δ′-NbN(101̄0) slab (space group P6₃/mmc), 10.2 Å thick layer | PBEsol | γ_surf 2.58 J m⁻²
Si3CGe2 (space group Imm2), (100) surface, 9.0 Å film | PBEsol | IP 4.88 eV
Ag₃Sn(100) slab (space group Pmmn), 9.6 Å thick layer | PW91 | γ_surf 0.69 J m⁻²
Cd₂HgSSe₂ (space group Imm2) | PET-OMAD-S (machine-learned potential) | incompressibility 54 GPa
Ni2GeSi (space group Pmm2) | MACE-MPA-0 (machine-learned potential) | incompressibility 157 GPa
PtHgIn (space group P4₂/mmc) | PET-OMAD-S (machine-learned potential) | elastic constant C44 14.20 GPa
Ta₂NbN₃(010) slab (space group Amm2), 5.9 Å thick layer | PBEsol | γ_surf 3.31 J m⁻²
wolframite-type ScTaO₄, neutral antisite tantalum on the scandium sublattice, 24-atom supercell | r²SCAN+D3(BJ)-ATM | total spin magnetic moment of the cell 2 μ_B | largest atomic spin magnetic moment 0.551 μ_B